Calculated properties

Within PBEsol, CoNiCu2 (space group P-6m2, no. 187) is found to have a lattice parameter a of 2.463 Å, a c of 16.52 Å, a volumetric mass density of 9.368 g/cc and an average distance from each atom to its closest neighbor of 2.463 Å.

Within GW (G0W0@r²SCAN), MgSc2Te4 (space group R-3m, no. 166) is found to have a theoretical energy band gap of 1.88 eV.

Ga2Al2B3N7 (space group Imm2, no. 44) was studied in PBEsol, where its bulk modulus B equals 255 GPa.

C10H4F3NO2S (space group P21/c, no. 14) (at a pressure of 4 GPa) was studied in optB88-vdW, where its theoretical direct band gap equals 2.597 eV.

CuNiSnSe4 (space group Imma, no. 74) was studied in r2SCAN, where its DOS within ~0.4 eV of EF equals 0.399 states/eV per atom.

HfTa2VC3 (space group R3m) (+2% biaxial strain in the (0001) plane) was studied in BEEF-vdW, where its DOS within ~0.2 eV of EF equals 0.727 states/eV per atom, its energy difference ΔE with respect to the unstrained lattice equals 10.49 meV atom⁻¹ and its average in-plane normal stress (+ tensile, − compressive) equals 6.948 GPa.

Within PBEsol, MnNi2Bi (space group P4/mmm, no. 123) (remark: doubtful: it relaxed to a cell whose proportions differ from the given one's by over 8%) is found to have a net magnetization of 0.00 Bohr magnetons per atom.

Within M06-SX, Rb2AuTlF6 (space group Fm-3m, no. 225) is found to have a theoretical energy band gap of 0.76 eV.

Within LDA, Mg4Sn2STe5 (space group P3m1, no. 156) is found to have a DOS within ~0.4 eV of EF of 0.074 states/eV per atom.

Within optB88-vdW, Os2PO5 (space group I41/amd, no. 141) is found to have a DOS within ~0.4 eV of EF of 0.117 states/eV per atom.

Within AM05, BaCrSe3 (space group Pm-3m, no. 221) (remark: not the ground state) is found to have a DOS within ~0.2 eV of EF of 1.073 states/eV per atom, a spin polarization ratio near the Fermi energy of 71.96 % and a largest on-site spin moment of 2.694 Bohr magnetons.

Within BLYP, Ti3Ta2N4 (space group C2/m, no. 12) (at a pressure of 4 GPa) is found to have a DOS within ~0.2 eV of EF of 0.543 states/eV per atom.

Within rSCAN, TaNbC2 (space group P-3m1, no. 164) is found to have a theoretical energy band gap of 0.00 eV.

Within LDA, RhGe (space group Pnma, no. 62) is found to have a DOS within ~0.2 eV of EF of 0.482 states/eV per atom.

Within PBEsol, Co2IrNi3Ga2 (space group P-4m2) is found to have a DOS within ~0.2 eV of EF of 0.832 states/eV per atom, a spin polarization ratio near the Fermi energy of -43.68 %, a largest on-site spin moment of 1.438 Bohr magnetons, a magnetocrystalline anisotropy energy density (positive for an easy axis) of -1.184 MJ/m³, an orbital magnetic moment of the most magnetic element of 0.091 Bohr magnetons and a G_VRH of 86.66 GPa.

NiAuPd3Ag (space group P-6m2, no. 187) was studied in r2SCAN (remark: doubtful), where its DOS within ~0.2 eV of EF equals 1.405 states/eV per atom, its spin polarization ratio near the Fermi energy equals -74.25 % and its largest on-site spin moment equals 0.820 Bohr magnetons.

YAgO2 (space group P63/mmc, no. 194) was studied in HSEsol, where its theoretical energy band gap equals 3.91 eV.

Ba3MoO6 (space group C2/m, no. 12) (+6.75% shear, axes [100] and [010]) was studied in SCAN0, where its theoretical direct band gap equals 4.708 eV.

Within HSE06, AgInSeTe (space group R3m, no. 160) (under biaxial strain of -2.4% in the (0001) plane) is found to have a theoretical energy band gap of 0.00 eV.

3R-MoSe2 (space group R3m, no. 160) was studied in GFN1-xTB (tight binding) (remark: doubtful: it relaxed to a cell whose proportions differ from the given one's by over 8%), where its V/N equals 20.2 Å3/atom.

C6H2F4O2 (space group P21/c) (at 0.5 GPa) was studied in rVV10, where its effective mass of electrons equals 0.61 m₀.

Within PBEsol, BaP3 (space group P21/c, no. 14) is found to have a V/N of 24.2 Å3/atom.

Within PET-OMat-S (machine-learned potential), SnGe3 (space group R3m, no. 160) (at a pressure of 0.5 GPa) is found to have a V/N of 26.8 Å3/atom.

Within PBEsol, Na2MnSnO4 (space group P2/m, no. 10) ((100)-layered antiferromagnetic order) is found to have a V/N of 11.9 Å3/atom.